Calculated properties

Compound	Symmetry	Method	Result
MgTa5Ir6	Immm	r2SCAN	interband ε2 (3 eV) 23; interband ε2 (5 eV) 15
scandium monosilicide	Pnma	r2SCAN	interband ε2 (0.5 eV) 17; interband ε2 (0.75 eV) 30; interband ε2 (1 eV) 29; interband ε2 (1.25 eV) 15; interband ε2 (1.5 eV) 14; interband ε2 (2 eV) 16
diplatinum silicide	I4/mmm	r2SCAN	interband ε2 (0.5 eV) 10; interband ε2 (0.75 eV) 10; interband ε2 (1 eV) 16; interband ε2 (1.25 eV) 19; interband ε2 (1.5 eV) 18; interband ε2 (2 eV) 17
Ti2Pt3Zn2	R-3m	r2SCAN	interband ε2 (0.5 eV) 55; interband ε2 (0.75 eV) 44; interband ε2 (1 eV) 33; interband ε2 (1.25 eV) 27; interband ε2 (1.5 eV) 22; interband ε2 (2 eV) 19
Hf2GaN	R3m	r2SCAN	interband ε2 (0.5 eV) 30; interband ε2 (0.75 eV) 18; interband ε2 (1 eV) 21; interband ε2 (1.25 eV) 25; interband ε2 (1.5 eV) 25; interband ε2 (2 eV) 17
CuNi5Te8	F-43m	r2SCAN	interband ε2 (0.5 eV) 111; interband ε2 (0.75 eV) 45; interband ε2 (1 eV) 23; interband ε2 (1.25 eV) 30; interband ε2 (1.5 eV) 19; interband ε2 (2 eV) 15
Ti4C3P	R-3m	r2SCAN	interband ε2 (0.5 eV) 9.7; interband ε2 (0.75 eV) 23; interband ε2 (1 eV) 30; interband ε2 (1.25 eV) 29; interband ε2 (1.5 eV) 25; interband ε2 (2 eV) 17
Sr3Ag4Al2	C2/m	r2SCAN	interband ε2 (0.5 eV) 79; interband ε2 (0.75 eV) 55; interband ε2 (1 eV) 33; interband ε2 (1.25 eV) 24; interband ε2 (1.5 eV) 22; interband ε2 (2 eV) 14
BaMg6Sn6	Immm	r2SCAN	interband ε2 (3 eV) 15; interband ε2 (5 eV) 3.4
PrCoAl4	Pmma	r2SCAN	interband ε2 (3 eV) 19; interband ε2 (5 eV) 9.0
GdNi2	Fd-3m	r2SCAN	interband ε2 (0.5 eV) 52; interband ε2 (0.75 eV) 66; interband ε2 (1 eV) 54; interband ε2 (1.25 eV) 41; interband ε2 (1.5 eV) 39; interband ε2 (2 eV) 24
CsCl-type CaPd	-	r2SCAN	interband ε2 (0.5 eV) 29; interband ε2 (0.75 eV) 44; interband ε2 (1 eV) 64; interband ε2 (1.25 eV) 31; interband ε2 (1.5 eV) 14; interband ε2 (2 eV) 6.7
Pd8Au2Se	Imm2	r2SCAN	interband ε2 (0.5 eV) 101; interband ε2 (0.75 eV) 74; interband ε2 (1 eV) 49; interband ε2 (1.25 eV) 35; interband ε2 (1.5 eV) 29; interband ε2 (2 eV) 18
SrPdZn2Sn	Imm2	r2SCAN	interband ε2 (0.5 eV) 25; interband ε2 (0.75 eV) 30; interband ε2 (1 eV) 28; interband ε2 (1.25 eV) 22; interband ε2 (1.5 eV) 28; interband ε2 (2 eV) 20
Sn4Sb2AsSe	Fmm2	r2SCAN+rVV10	interband ε2 (3 eV) 14; interband ε2 (5 eV) 3.9
YPdPtAu	Pmmm	r2SCAN	interband ε2 (3 eV) 18; interband ε2 (5 eV) 9.0